First-principles data

Formula & Space group & Theory & Elastic Debye temperature θ$_{D}$ [K] \\
\hline
Ga$_{3}$BNP$_{3}$ & Cm & MACE-MPA-0 (machine-learned potential) & 403.1 \\